[r2SCAN meta-GGA] amorphous In-Ga-Zn oxide (In:Ga:Zn = 5:1:6), O atom (bonded to 2 In and 1 Zn; 2.49 Å from the defect) at an O vacancy (charge +2; the missing O was bonded to 3 In; nearest metals In at 2.3 Å, In at 2.5 Å, In at 3.0 Å, In at 3.2 Å and In at 3.3 Å) (remark: not checked against measurements; a learned potential made the glass; includes a lasting rearrangement of the glass; without the cell's charged background, about 0.2 eV higher per unit of positive charge; with the core hole its sign may differ): initial-state O 1s binding-energy shift (relative to its element's mean in the defect-free film) = 0.18 eV, initial-state O 1s binding-energy shift (relative to the same atom without the defect) = 0.31 eV
[r2SCAN meta-GGA] amorphous In-Ga-Zn oxide (In:Ga:Zn = 1:2:1), O atom (bonded to 1 In and 2 Ga; 3.91 Å from the defect) at an O vacancy holding two H (charge +2; as one H on metal and a hydroxyl; the missing O was bonded to 1 Ga and 3 Zn; nearest metals Zn at 1.8 Å, Zn at 1.9 Å, Zn at 2.1 Å, Ga at 2.4 Å and In at 3.4 Å) (remark: not checked against measurements; a learned potential made the glass; without the cell's charged background, about 0.2 eV higher per unit of positive charge; with the core hole its sign may differ): initial-state O 1s binding-energy shift (relative to its element's mean in the defect-free film) = 0.16 eV, initial-state O 1s binding-energy shift (relative to the same atom without the defect) = 0.36 eV
[r2SCAN meta-GGA] amorphous InGaZnO4, O atom (bonded to 3 In and 1 Zn; 3.48 Å from the defect) at interstitial H (charge -1; as a hydroxyl; nearest metals Zn at 2.3 Å, Ga at 2.3 Å, In at 2.6 Å, Ga at 2.7 Å and Ga at 3.2 Å) (remark: not checked against measurements; a learned potential made the glass; it may ionize in a larger cell; metals trap two of the electrons, and in HSE06 such forms are almost never as stable as charge +1; includes a lasting rearrangement of the glass; without the cell's charged background, about 0.2 eV higher per unit of positive charge; with the core hole its sign may differ): initial-state O 1s binding-energy shift (relative to its element's mean in the defect-free film) = 0.45 eV, initial-state O 1s binding-energy shift (relative to the same atom without the defect) = 0.18 eV
[r2SCAN meta-GGA] amorphous indium-zinc oxide (1:1 In:Zn), O atom (bonded to 4 In; 3.71 Å from the defect) at an O vacancy holding one H (charge +1; as H on metal; the missing O was bonded to 3 In and 1 Zn; nearest metals Zn at 2.0 Å, In at 2.2 Å, In at 2.2 Å, In at 2.7 Å and Zn at 3.3 Å) (remark: not checked against measurements; a learned potential made the glass; without the cell's charged background, about 0.2 eV higher per unit of positive charge; with the core hole its sign may differ): initial-state O 1s binding-energy shift (relative to its element's mean in the defect-free film) = -0.05 eV, initial-state O 1s binding-energy shift (relative to the same atom without the defect) = 0.04 eV
[r2SCAN meta-GGA] amorphous In-Ga-Zn-O (In:Ga:Zn = 2:1:2), O atom (bonded to 2 In and 1 Zn; 3.11 Å from the defect) at an O vacancy (charge 0; the missing O was bonded to 1 In, 1 Ga and 1 Zn; nearest metals Zn at 1.7 Å, In at 1.8 Å, Ga at 2.4 Å, Zn at 2.9 Å and In at 3.2 Å) (remark: not checked against measurements; a learned potential made the glass; with the core hole its sign may differ): initial-state O 1s binding-energy shift (relative to its element's mean in the defect-free film) = -0.47 eV, initial-state O 1s binding-energy shift (relative to the same atom without the defect) = -0.24 eV
[r2SCAN meta-GGA] amorphous In-Ga-Zn-O (In:Ga:Zn = 1:1:2), O atom (neighbours Zn at 1.88 Å (which has 3 O), Zn at 1.93 Å (5 O), Zn at 1.94 Å (4 O); 3.32 Å from the defect) at an O vacancy (charge 0; the missing O was bonded to 2 In and 2 Zn; nearest metals Zn at 1.7 Å, In at 2.0 Å, In at 2.1 Å, Zn at 2.4 Å and In at 3.2 Å) (remark: not checked against measurements; a learned potential made the glass; with the core hole its sign may differ): initial-state O 1s binding-energy shift (relative to its element's mean in the defect-free film) = -0.95 eV, initial-state O 1s binding-energy shift (relative to the same atom without the defect) = -0.95 eV
[r2SCAN meta-GGA] Ga2O3 in the amorphous phase, O atom (bonded to 3 Ga; 3.32 Å from the defect) at an O vacancy (charge +2; the missing O was bonded to 3 Ga; nearest metals Ga at 2.2 Å, Ga at 2.4 Å, Ga at 2.7 Å, Ga at 3.4 Å and Ga at 3.5 Å) (remark: not checked against measurements; a learned potential made the glass; without the cell's charged background, about 0.2 eV higher per unit of positive charge; with the core hole its sign may differ): initial-state O 1s binding-energy shift (relative to its element's mean in the defect-free film) = 0.07 eV, initial-state O 1s binding-energy shift (relative to the same atom without the defect) = -0.02 eV
[r2SCAN meta-GGA] amorphous In-Ga-Zn-O (In:Ga:Zn = 3:1:2), O atom (neighbours Ga at 1.89 Å (which has 4 O), Zn at 2.06 Å (6 O), Ga at 2.12 Å (5 O), In at 2.14 Å (5 O)), quenched structure 6, no defects (remark: not checked against measurements; a learned potential made the glass): initial-state O 1s binding-energy shift (relative to its element's mean in the defect-free film) = -0.14 eV
[r2SCAN meta-GGA] amorphous In-Ga-Zn-O (In:Ga:Zn = 2:2:1), O atom (neighbours Ga at 1.86 Å (which has 5 O), Ga at 1.88 Å (4 O), Zn at 2.13 Å (5 O)), quenched structure 2, no defects (remark: not checked against measurements; a learned potential made the glass): initial-state O 1s binding-energy shift (relative to its element's mean in the defect-free film) = -0.74 eV
[r2SCAN meta-GGA] amorphous In-Ga-Zn-O (In:Ga:Zn = 4:2:3), O atom (bonded to 1 In and 2 Zn; to 2 In and 2 Zn without the defect; 1.88 Å from the defect) at interstitial H (charge -1; as a hydroxyl; nearest metals Zn at 2.5 Å, In at 2.5 Å, In at 2.5 Å, In at 2.7 Å and Zn at 2.9 Å) (remark: not checked against measurements; a learned potential made the glass; it may ionize in a larger cell; metals trap two of the electrons, and in HSE06 such forms are almost never as stable as charge +1; without the cell's charged background, about 0.2 eV higher per unit of positive charge; with the core hole its sign may differ): initial-state O 1s binding-energy shift (relative to its element's mean in the defect-free film) = -0.09 eV, initial-state O 1s binding-energy shift (relative to the same atom without the defect) = -0.68 eV
[r2SCAN meta-GGA] amorphous In-Zn oxide (In:Zn = 1:3), O atom (bonded to 4 Zn; 3.99 Å from the defect) at an O vacancy holding two H (charge 0; as two H on metals; the missing O was bonded to 1 In and 3 Zn; nearest metals Zn at 2.1 Å, Zn at 2.1 Å, Zn at 2.3 Å, In at 2.3 Å and Zn at 3.2 Å) (remark: not checked against measurements; a learned potential made the glass; with the core hole its sign may differ): initial-state O 1s binding-energy shift (relative to its element's mean in the defect-free film) = 0.17 eV, initial-state O 1s binding-energy shift (relative to the same atom without the defect) = -0.06 eV
[r2SCAN meta-GGA] amorphous In-Zn oxide (In:Zn = 1:2), O atom (bonded to 2 In and 2 Zn; 3.62 Å from the defect) at an O vacancy (charge 0; the missing O was bonded to 1 In and 3 Zn; nearest metals In at 1.3 Å, Zn at 1.7 Å, Zn at 2.4 Å, Zn at 2.6 Å and Zn at 3.5 Å) (remark: not checked against measurements; a learned potential made the glass; with the core hole its sign may differ): initial-state O 1s binding-energy shift (relative to its element's mean in the defect-free film) = -0.19 eV, initial-state O 1s binding-energy shift (relative to the same atom without the defect) = 0.10 eV
[r2SCAN meta-GGA] amorphous In-Ga-Zn-O (In:Ga:Zn = 5:1:3), O atom (bonded to 3 In and 1 Zn; 3.84 Å from the defect) at interstitial H (charge -1; as a hydroxyl; nearest metals In at 2.4 Å, In at 2.6 Å, In at 2.6 Å, Ga at 2.7 Å and In at 3.0 Å) (remark: not checked against measurements; a learned potential made the glass; the structure isn't a minimum in HSE06; it may ionize in a larger cell; metals trap two of the electrons, and in HSE06 such forms are almost never as stable as charge +1; without the cell's charged background, about 0.2 eV higher per unit of positive charge; with the core hole its sign may differ): initial-state O 1s binding-energy shift (relative to its element's mean in the defect-free film) = -0.08 eV, initial-state O 1s binding-energy shift (relative to the same atom without the defect) = -0.15 eV
[r2SCAN meta-GGA] amorphous In-Zn oxide (In:Zn = 2:1), O atom (bonded to 3 In; 2.91 Å from the defect) at an O vacancy (charge 0; the missing O was bonded to 3 In; nearest metals In at 1.7 Å, In at 1.8 Å, In at 2.8 Å, In at 3.3 Å and In at 3.7 Å) (remark: not checked against measurements; a learned potential made the glass; with the core hole its sign may differ): initial-state O 1s binding-energy shift (relative to its element's mean in the defect-free film) = -0.05 eV, initial-state O 1s binding-energy shift (relative to the same atom without the defect) = 0.11 eV
[r2SCAN meta-GGA] amorphous In-Ga-Zn-O (In:Ga:Zn = 1:3:2), O atom (bonded to 3 Ga; 2.71 Å from the defect) at interstitial H (charge +1; as a hydroxyl; nearest metals Ga at 2.4 Å, Zn at 2.5 Å, Ga at 2.9 Å, In at 3.0 Å and In at 3.0 Å) (remark: not checked against measurements; a learned potential made the glass; without the cell's charged background, about 0.2 eV higher per unit of positive charge; with the core hole its sign may differ): initial-state O 1s binding-energy shift (relative to its element's mean in the defect-free film) = 0.73 eV, initial-state O 1s binding-energy shift (relative to the same atom without the defect) = 0.27 eV
[r2SCAN meta-GGA] amorphous In-Ga-Zn oxide (In:Ga:Zn = 10:1:1), O atom (bonded to 4 In; 3.90 Å from the defect) at interstitial H (charge +1; as a hydroxyl; nearest metals Ga at 2.4 Å, In at 2.6 Å, In at 2.9 Å, In at 3.1 Å and In at 3.3 Å) (remark: not checked against measurements; a learned potential made the glass; includes a lasting rearrangement of the glass; without the cell's charged background, about 0.2 eV higher per unit of positive charge; with the core hole its sign may differ): initial-state O 1s binding-energy shift (relative to its element's mean in the defect-free film) = -0.36 eV, initial-state O 1s binding-energy shift (relative to the same atom without the defect) = -0.01 eV
[r2SCAN meta-GGA] amorphous In-Ga-Zn oxide (In:Ga:Zn = 4:1:1), O atom (bonded to 4 In; 3.04 Å from the defect) at an O vacancy holding one H (charge +1; as H on metal; the missing O was bonded to 2 In, 1 Ga and 1 Zn; nearest metals In at 2.1 Å, Ga at 2.1 Å, In at 2.2 Å, Zn at 2.4 Å and Zn at 3.4 Å) (remark: not checked against measurements; a learned potential made the glass; without the cell's charged background, about 0.2 eV higher per unit of positive charge; with the core hole its sign may differ): initial-state O 1s binding-energy shift (relative to its element's mean in the defect-free film) = 0.03 eV, initial-state O 1s binding-energy shift (relative to the same atom without the defect) = 0.34 eV
[r2SCAN meta-GGA] amorphous indium-gallium oxide (1:1 In:Ga), O atom (bonded to 2 In and 1 Ga; 2.92 Å from the defect) at an O vacancy holding one H (charge -1; as H on metal; the missing O was bonded to 4 In; nearest metals In at 2.1 Å, In at 2.3 Å, In at 2.3 Å, In at 2.6 Å and Ga at 3.1 Å) (remark: not checked against measurements; a learned potential made the glass; it may ionize in a larger cell; metals trap two of the electrons, and in HSE06 such forms are almost never as stable as charge +1; without the cell's charged background, about 0.2 eV higher per unit of positive charge; with the core hole its sign may differ): initial-state O 1s binding-energy shift (relative to its element's mean in the defect-free film) = -0.20 eV, initial-state O 1s binding-energy shift (relative to the same atom without the defect) = 0.10 eV
[r2SCAN meta-GGA] amorphous In-Ga-Zn-O (In:Ga:Zn = 3:1:1), O atom (bonded to 3 In; 2.51 Å from the defect) at interstitial H (charge +1; as a hydroxyl; nearest metals In at 2.6 Å, In at 2.7 Å, Zn at 2.9 Å, In at 2.9 Å and In at 3.1 Å) (remark: not checked against measurements; a learned potential made the glass; without the cell's charged background, about 0.2 eV higher per unit of positive charge; with the core hole its sign may differ): initial-state O 1s binding-energy shift (relative to its element's mean in the defect-free film) = -0.17 eV, initial-state O 1s binding-energy shift (relative to the same atom without the defect) = 0.11 eV
[r2SCAN meta-GGA] amorphous indium-gallium oxide (3:1 In:Ga), O atom (bonded to 3 In and 1 Ga; 2.77 Å from the defect) at an O vacancy holding one H (charge -1; as H on metal; the missing O was bonded to 1 In and 2 Ga; nearest metals Ga at 1.7 Å, Ga at 1.9 Å, In at 2.0 Å, In at 3.2 Å and Ga at 3.2 Å) (remark: not checked against measurements; a learned potential made the glass; it may ionize in a larger cell; metals trap two of the electrons, and in HSE06 such forms are almost never as stable as charge +1; without the cell's charged background, about 0.2 eV higher per unit of positive charge; with the core hole its sign may differ): initial-state O 1s binding-energy shift (relative to its element's mean in the defect-free film) = -0.33 eV, initial-state O 1s binding-energy shift (relative to the same atom without the defect) = -0.07 eV
[r2SCAN meta-GGA] amorphous In-Ga-Zn-O (In:Ga:Zn = 2:1:1), O atom (bonded to 2 In, 1 Ga and 1 Zn; 3.68 Å from the defect) at an O vacancy holding one H (charge +1; as H on metal; the missing O was bonded to 1 In, 1 Ga and 2 Zn; nearest metals In at 1.9 Å, Zn at 2.0 Å, Zn at 2.1 Å, Ga at 2.2 Å and Ga at 3.6 Å) (remark: not checked against measurements; a learned potential made the glass; without the cell's charged background, about 0.2 eV higher per unit of positive charge; with the core hole its sign may differ): initial-state O 1s binding-energy shift (relative to its element's mean in the defect-free film) = 0.07 eV, initial-state O 1s binding-energy shift (relative to the same atom without the defect) = -0.06 eV
[r2SCAN meta-GGA] amorphous In-Ga-Zn-O (In:Ga:Zn = 1:4:1), O atom (bonded to 4 Ga; 3.21 Å from the defect) at an O vacancy holding one H (charge -1; as H on metal; the missing O was bonded to 3 Ga; nearest metals Ga at 1.8 Å, Ga at 2.0 Å, Ga at 2.3 Å, In at 2.8 Å and Ga at 2.9 Å) (remark: not checked against measurements; a learned potential made the glass; metals trap two of the electrons, and in HSE06 such forms are almost never as stable as charge +1; includes a lasting rearrangement of the glass; without the cell's charged background, about 0.2 eV higher per unit of positive charge; with the core hole its sign may differ): initial-state O 1s binding-energy shift (relative to its element's mean in the defect-free film) = 0.25 eV, initial-state O 1s binding-energy shift (relative to the same atom without the defect) = 0.14 eV
[r2SCAN meta-GGA] amorphous In-Ga-Zn-O (In:Ga:Zn = 3:2:1), O atom (bonded to 2 In and 2 Ga; 3.33 Å from the defect) at interstitial H (charge -1; as a hydroxyl; nearest metals Ga at 2.3 Å, Zn at 2.5 Å, Ga at 2.6 Å, In at 2.8 Å and In at 2.8 Å) (remark: not checked against measurements; a learned potential made the glass; metals trap two of the electrons, and in HSE06 such forms are almost never as stable as charge +1; includes a lasting rearrangement of the glass; without the cell's charged background, about 0.2 eV higher per unit of positive charge; with the core hole its sign may differ): initial-state O 1s binding-energy shift (relative to its element's mean in the defect-free film) = -0.23 eV, initial-state O 1s binding-energy shift (relative to the same atom without the defect) = -0.15 eV
[r2SCAN meta-GGA] amorphous gallium-zinc oxide (5:1 Ga:Zn), O atom (bonded to 2 Ga and 1 Zn; to 3 Ga and 1 Zn without the defect; 2.58 Å from the defect) at an O vacancy holding one H (charge +1; as H on metal; the missing O was bonded to 2 Ga and 2 Zn; nearest metals Ga at 1.9 Å, Zn at 2.0 Å, Zn at 2.3 Å, Ga at 2.4 Å and Ga at 3.2 Å) (remark: not checked against measurements; a learned potential made the glass; without the cell's charged background, about 0.2 eV higher per unit of positive charge; with the core hole its sign may differ): initial-state O 1s binding-energy shift (relative to its element's mean in the defect-free film) = -0.14 eV, initial-state O 1s binding-energy shift (relative to the same atom without the defect) = -0.24 eV